{"formula": "the reaction N2* → 2 N* on Ir(100)", "xc": "r²SCAN+rVV10//rev-vdW-DF2", "remark": "the same calculation in rev-vdW-DF2 missed its lab check", "activation barrier from the adsorbed reactant [eV]": 1.22, "energy of the transition state relative to the gas-phase reactant [eV]": 0.40}